First-principles data

ScAlGe (C2/m), (100) surface, 4.1 Å film
functional: DFT-PBEsol
work function: 3.6 eV

MgLa2 (P4/mmm), (110) surface, 10.6 Å film
functional: hybrid DFT (HSE06)
work function: 3.0 eV

Ag2InZr (#99), (1 1 0) facet, 9.0 Å film
functional: hybrid DFT (HSE06)
work function: 4.0 eV

CuNi2 (#15), (1 0 0) facet, 9.5 Å film
functional: DFT (r2SCAN)
remark: doubtful
work function: 4.3 eV

Rh4Sc4Y5 (#87), (1 0 1) facet, 7.8 Å film
functional: DFT (r2SCAN)
work function: 3.1 eV

AuCa2Ga (#38), (0 1 0) facet, 8.2 Å film
functional: DFT (r2SCAN)
work function: 3.1 eV

AlY2Zn (#123), (1 1 0) facet, 10.0 Å film
functional: DFT (r2SCAN)
work function: 3.6 eV

CrFeSb4 (P2/m), (110) surface, 8.3 Å film
functional: DFT (r2SCAN)
work function: 4.6 eV

LuSn2 (#63), (0 0 1) facet, 6.4 Å film
functional: DFT (r2SCAN)
work function: 4.1 eV

InPdTiZr (#99), (1 1 0) facet, 10.6 Å film
functional: MGGAC
work function: 4.1 eV

Pd4Zn5Zr (#123), (1 1 0) facet, 8.7 Å film
functional: hybrid DFT (HSE06)
work function: 4.4 eV

Au2Mg4Pd (#166), (0001) facet, 21.9 Å film
functional: hybrid DFT (HSE06)
work function: 3.4 eV